Os incorporated on the Ga sublattice in beta-Ga2O3 (space group C2/m) (charge +2, spin 3/2, on the Ga site with 6 O at a mean 2.00 Å, about Cs symmetry, nucleus: Ga with 6 O at 1.90 to 2.19 Å, 3.17 Å from the atom with the most spin, mean of 2 alike) was studied in r2SCAN on HSE06 geometries (remark: the isotropic part lacks core polarization; in a test radical the isotropic part was over 25% off the all-electron value), where its ⁶⁹Ga isotropic hyperfine coupling equals 25.6 MHz and its Ga-69 dipolar hyperfine constant A_dip (A∥ = A_iso + 2A_dip) equals 1.29 MHz.
Al incorporated on the Ga sublattice complexed with Mn incorporated on the Ga sublattice in wurtzite GaN (charge -1, spin 5/2, about C1 symmetry, nucleus: Ga with 4 N at 1.90 to 1.96 Å, 3.2 Å from the atom with the most spin, mean of 2 alike) was studied in PBEsol on HSE06 geometries (remark: the isotropic part lacks core polarization), where its ⁶⁹Ga isotropic hyperfine coupling equals 12.2 MHz and its Ga-69 dipolar hyperfine constant A_dip (A∥ = A_iso + 2A_dip) equals 0.58 MHz.
Within HSE, N incorporated on the As sublattice complexed with S incorporated on the As sublattice in ZB GaAs (charge 0, spin 1/2, about Cs symmetry, nucleus: Ga with 1 N at 2.08 Å, 2 As at 2.55 Å and 1 S at 2.72 Å, with the most spin) (remark: this charge is never the stable one; probably depends on the cell's size; the isotropic part lacks core polarization) is found to have a ⁶⁹Ga isotropic hyperfine coupling of 2560 MHz and a Ga-69 dipolar hyperfine constant A_dip (A∥ = A_iso + 2A_dip) of 19.0 MHz.